At the DFT (PBEsol) level, the Co-Cu compound CoCu (P-6m2) shows a ΔH<sub>f</sub> of 0.2 eV atom⁻¹.
At the DFT (LDA) level, the (100) surface of Li-Al compound Li<sub>9</sub>Al<sub>4</sub> (P-1) (13.0 Å thick) (remark: doubtful: it includes the strain energy of another functional's geometry) shows a surface energy per unit area of 1.1 J m⁻².
According to RPBE, the (100) Mo<sub>2</sub>Ti<sub>2</sub>CN surface (I-4m2) (4.2 Å thick) (remark: doubtful: it includes the strain energy of another functional's geometry) has a surface energy per unit area of 1.7 J m⁻².
According to DFT (PBE), a neutral nickel vacancy defect (VNi) in lanthanum nickel silicide (La<sub>2</sub>NiSi<sub>3</sub>) (P-6m2) (vs. pure elements, 24 atoms/cell) (remark: doubtful: it includes the strain energy of another functional's geometry) has a ΔE<sub>f</sub> of 1.1 eV.
At the rev-vdW-DF2 level, monoclinic ordered W0.5Mo0.5Se0.25S0.25Te1.5 (Pm) shows a V/N of 24 Å3/atom.
At the DFT (LDA) level, the (10-10) surface of zirconium vanadium nitride (ZrVN<sub>2</sub>) (R-3m) (5.4 Å thick) (remark: doubtful: it includes the strain energy of another functional's geometry) shows a surface energy per unit area of 2.7 J m⁻².
At the DFT (PBE) level, palladium germanide (PdGe) (P2<sub>1</sub>3) shows a theoretical E<sub>gap</sub> of 0.0 eV.
At the DFT (LDA) level, the (110) chalcopyrite AlCuS<sub>2</sub> surface (7.5 Å thick) shows an ionization potential (IP) of 5.6 eV.